DFT results

We ran r²SCAN on GaNb₄C₂ (space group P6₃/mmc, no. 194) and found that its net moment is 0.00 μB/atom.

When Ba3Mo2O9 (space group R-3c) is calculated with r2SCAN+U, the net moment is 0.00 μB/atom.

When GaNi₂Ge₃ (space group P4̄m2, no. 115) is calculated with r²SCAN, the net moment is 0.00 μB/atom.

When CoLaSi (space group P4/nmm, no. 129) is calculated with r2SCAN+rVV10 (remark: the magnetic order is undecided), the net moment is 0.00 μB/atom.

When ZnHg₃S₄ (space group P4̄3m, no. 215) is calculated with r²SCAN, the net moment is 0.00 μB/atom.

We ran r2SCAN+rVV10 on TiZr₂N₂ (space group C2/m, no. 12) and found that its net moment is 0.00 μB/atom.

We ran r²SCAN on WSn₃O₆ (space group R3̄, no. 148) and found that its net moment is 0.00 μB/atom.

We ran r2SCANh on Mg4ZrTi5O16 (space group Cm) and found that its net moment is 0.00 μB/atom.

When Au₂BaGeSe₄ (space group C222₁, no. 20) is calculated with r2SCAN+rVV10, the net moment is 0.00 μB/atom.

When YIn7Si8O28 (space group C2) is calculated with r2SCANh, the net moment is 0.00 μB/atom.

When Sc₄BiTe₃ (space group I4/mmm, no. 139) is calculated with r2SCAN+rVV10, the net moment is 0.00 μB/atom.

When Ni₄Sc₅Ge₆ (space group Immm, no. 71) is calculated with r²SCAN, the net moment is 0.00 μB/atom.

We ran r²SCAN on SrPd2Si2 (space group I4/mmm) and found that its net moment is 0.00 μB/atom.

We ran r2SCAN+rVV10 on PbAc4Te3 (space group I4/mmm) and found that its net moment is 0.00 μB/atom.

When WMnYKO₆ (space group P2₁, no. 4) is calculated with r2SCAN+U, the net moment is 0.00 μB/atom.

We ran r²SCAN on CeRb₂O₃ (space group C2/m, no. 12) and found that its net moment is 0.00 μB/atom.

We ran HSE on InCd₂CuS₄ (space group I4̄2m, no. 121) and found that its net moment is 0.00 μB/atom.

When GaSmCa (space group P6₃/mmc, no. 194) is calculated with r²SCAN (remark: 4f moments left out), the net moment is 0.00 μB/atom.

We ran r²SCAN on Al₃Ir₂ (space group P3̄m1, no. 164) and found that its net moment is 0.00 μB/atom.

When CoHf₂P (space group P2₁/m, no. 11) is calculated with GGA-PBEsol, the net moment is 0.00 μB/atom.

When Ta₂ZrN (space group Cmmm, no. 65) is calculated with r²SCAN, the net moment is 0.00 μB/atom.

When Sc₅CN₄ (space group I4/m, no. 87) is calculated with r2SCAN+rVV10, the net moment is 0.00 μB/atom.

We ran r2SCAN+rVV10 on Bi₂Ca₂Ra₂S (space group I4/mmm, no. 139) and found that its net moment is 0.00 μB/atom.

When LaSb₃S₆ (space group P2₁/m, no. 11) is calculated with HSE, the net moment is 0.00 μB/atom.